Simulation summary

compound  space group  case  method  result
Sn3Ti2  Cmce  r2SCAN structure, axes a < c < b  GGA-PBEsol  ballistic-limit conductance per cross-sectional area, current crossing the (111) plane 0.245 ×10¹⁵ S/m²
CaRhSn2  Cmcm  r2SCAN structure, axes a < c < b  r2SCAN + SOC  ballistic-limit conductance per cross-sectional area, current crossing the (001) plane 0.367 ×10¹⁵ S/m²; ballistic-limit conductance per cross-sectional area, current crossing the (100) plane 0.447 ×10¹⁵ S/m²; ballistic-limit conductance per cross-sectional area, current crossing the (010) plane 0.305 ×10¹⁵ S/m²; ballistic-limit conductance per cross-sectional area, current crossing the (110) plane 0.434 ×10¹⁵ S/m²; ballistic-limit conductance per cross-sectional area, current crossing the (101) plane 0.436 ×10¹⁵ S/m²; ballistic-limit conductance per cross-sectional area, current crossing the (011) plane 0.369 ×10¹⁵ S/m²